First-principles data

Within PBE+U, CuV2O5 (Cmcm) is found to have a volume of 13.5 Å³/atom. Within RPBE, trigonal In₂AlN₃ (P3m1) is found to have a calculated band gap of 0.38 eV. Within r²SCAN, orthorhombic ordered Zr₀.₅Ti₀.₅Si (Cmmm) (remark: doubtful) is found to have a mean Fermi velocity of 3.862 10⁵ m/s. Within GFN1-xTB (tight binding), monoclinic CoPtNi₂Si₄ (P2₁/m) (+0.8% (001) biaxial strain) (remark: doubtful: it relaxed to a cell whose proportions differ from the given one's by over 8%) is found to have a volume of 14.1 Å³/atom.